Si(111) terminated with one H per outermost Si atom, etch step (*Si)SiH2F + HCl(g) → *SiH + SiH2ClF(g) (HCl breaking the last Si-Si back bond), 1.15 nm² cell / transition-state theory on r2SCAN+rVV10 (remark: this method missed its lab check on barriers) / log10(rate/s⁻¹) per free site, from the gas at 1 Torr and 25 °C -14.4 / log10(rate/s⁻¹) per free site, from the gas at 1 Torr and 250 °C -7.3 / log10(rate/s⁻¹) per free site, from the gas at 1 Torr and 600 °C -3.4 / log10(k/s⁻¹) from the adsorbed state at 25 °C -8.1 / log10(k/s⁻¹) from the adsorbed state at 250 °C 0.2
amorphous SiO₂ with a surface OH density of 4.1 nm⁻², etch step (*O)2SiF2 + H(g) → (*O)SiF2• + *OH (H• breaking the Si-O back bond, from the O side; once the site has reacted with 1 HF), at a site with one Si that starts bonded to F at 1.57, F at 1.58, O at 1.60 and O at 1.61 Å, whose 1.61 Å bond breaks, 1.45 nm² cell / transition-state theory on r2SCAN+rVV10 (remark: this method missed its lab check on barriers; a lower path may exist; one patch of a glass that a learned potential made; one site of one small amorphous model; semilocal DFT tends to lower or remove radicals' barriers; the surface is metastable, as it has a lower form) / log10(r/s⁻¹) for barrier crossing per vacant site from the gas at 1 Torr and 25 °C -18.6 / log10(r/s⁻¹) for barrier crossing per vacant site from the gas at 1 Torr and 250 °C -8.5 / log10(r/s⁻¹) for barrier crossing per vacant site from the gas at 1 Torr and 600 °C -3.1
clean Si(001)-2×1, reaction SiHCl3(g) → SiCl3* + H* (dissociative adsorption) at neighbouring atoms of two dimers in one row (bare Ge and bare Ge), 2.36 nm² cell / transition-state theory on rev-vdW-DF2//r2SCAN+rVV10 (remark: r2SCAN+rVV10 missed its lab check on barriers; a state with two lone dangling bonds may have a lower, spin-polarized form) / log10(rate/s⁻¹) per free site from the gas at 1 Torr, 400 °C 0.6 / log10(rate/s⁻¹) per free site from the gas at 1 Torr, 600 °C 0.8 / log10(rate/s⁻¹) per free site from the gas at 1 Torr, 800 °C 0.9 / log10(rate/s⁻¹) per free site from the gas at 1 Torr, 1000 °C 1.1 / log10(k/s⁻¹) from the adsorbed state at 400 °C 8.7 / log10(k/s⁻¹) from the adsorbed state at 600 °C 9.4